crystal	case	theory	remark	TS bond length of the reacting Mo–Cl pair [Å]	TS bond length of the reacting Mo–Si pair [Å]	TS bond length of the reacting Cl–Si pair [Å]
bare Si-Co-Si-terminated CoSi2(111) surface	reaction MoO2Cl2 → MoO2Cl* + Cl* at a full inhibitor layer of (dimethylamino)trimethylsilane (bound by SiMe3(NMe2) → SiC5H14N* + H*; 2.7 per nm²), surface cell area 1.10 nm²	r2SCAN+rVV10	the inhibitors move aside, over an unknown barrier	2.60	2.59	2.40